First-principles data

[binary-encounter-Bethe (BEB) theory on Hartree-Fock orbitals with an ωB97M-V threshold] gaseous RhS, name: rhodium monosulfide (remark: not checked against measurements; Hartree-Fock's electronic state may differ from DFT's): peak value of the total electron ionisation cross-section Q_ion = 9.38 Å², electron energy E_max at peak ionization cross section = 66 eV
[binary-encounter-Bethe (BEB) theory on Hartree-Fock orbitals with an ωB97M-V threshold] gaseous TiClBr2, name: dibromochlorotitanium (remark: not checked against measurements; its ionization threshold is unsure; Hartree-Fock's electronic state may differ from DFT's): peak value of the total electron ionisation cross-section Q_ion = 14.0 Å², electron energy E_max at peak ionization cross section = 66 eV
[binary-encounter-Bethe (BEB) theory on Hartree-Fock orbitals with an ωB97M-V threshold] gaseous ReO3(NH2), name: amidotrioxorhenium (remark: not checked against measurements; Hartree-Fock's electronic state may differ from DFT's): peak value of the total electron ionisation cross-section Q_ion = 9.60 Å², electron energy E_max at peak ionization cross section = 97 eV
[binary-encounter-Bethe (BEB) theory on Hartree-Fock orbitals with an ωB97M-V threshold] gaseous SiMe3(nPr), name: trimethyl(propyl)silane (remark: not checked against measurements): peak value of the total electron ionisation cross-section Q_ion = 20.1 Å², electron energy E_max at peak ionization cross section = 72 eV
[binary-encounter-Bethe (BEB) theory on Hartree-Fock orbitals with an ωB97M-V threshold] gaseous SeCl(SH), name: chloro(sulfanyl)selenium (remark: not checked against measurements): peak value of the total electron ionisation cross-section Q_ion = 11.0 Å², electron energy E_max at peak ionization cross section = 64 eV
[binary-encounter-Bethe (BEB) theory on Hartree-Fock orbitals with an ωB97M-V threshold] gaseous ZrF3(NMe2), name: (dimethylamido)trifluorozirconium (remark: not checked against measurements; Hartree-Fock's electronic state may differ from DFT's): peak value of the total electron ionisation cross-section Q_ion = 13.1 Å², electron energy E_max at peak ionization cross section = 96 eV
[binary-encounter-Bethe (BEB) theory on Hartree-Fock orbitals with an ωB97M-V threshold] gaseous Rh(chd), name: (1,3-cyclohexadiene)rhodium (remark: not checked against measurements; Hartree-Fock's electronic state may differ from DFT's): peak value of the total electron ionisation cross-section Q_ion = 20.8 Å², electron energy E_max at peak ionization cross section = 74 eV
[binary-encounter-Bethe (BEB) theory on Hartree-Fock orbitals with an ωB97M-V threshold] gaseous AuMe(NH3), name: ammine(methyl)gold (remark: not checked against measurements; Hartree-Fock's electronic state may differ from DFT's): peak value of the total electron ionisation cross-section Q_ion = 12.8 Å², electron energy E_max at peak ionization cross section = 75 eV
[binary-encounter-Bethe (BEB) theory on Hartree-Fock orbitals with an ωB97M-V threshold] gaseous ZrCl2Br2, name: dibromodichlorozirconium (remark: not checked against measurements; Hartree-Fock's electronic state may differ from DFT's): peak value of the total electron ionisation cross-section Q_ion = 16.7 Å², electron energy E_max at peak ionization cross section = 68 eV
[binary-encounter-Bethe (BEB) theory on Hartree-Fock orbitals with an ωB97M-V threshold] gaseous SeMe(NHMe), name: methyl(methylamido)selenium (remark: not checked against measurements): peak value of the total electron ionisation cross-section Q_ion = 12.3 Å², electron energy E_max at peak ionization cross section = 70 eV
[binary-encounter-Bethe (BEB) theory on Hartree-Fock orbitals with an ωB97M-V threshold] gaseous Ir(hfac)(cod), name: (1,5-cyclooctadiene)(hexafluoroacetylacetonato)iridium (remark: not checked against measurements; Hartree-Fock's electronic state may differ from DFT's): peak value of the total electron ionisation cross-section Q_ion = 39.0 Å², electron energy E_max at peak ionization cross section = 90 eV
[binary-encounter-Bethe (BEB) theory on Hartree-Fock orbitals with an ωB97M-V threshold] gaseous Zr(OtBu), name: (tert-butoxo)zirconium (remark: not checked against measurements; Hartree-Fock's electronic state may differ from DFT's): peak value of the total electron ionisation cross-section Q_ion = 17.5 Å², electron energy E_max at peak ionization cross section = 68 eV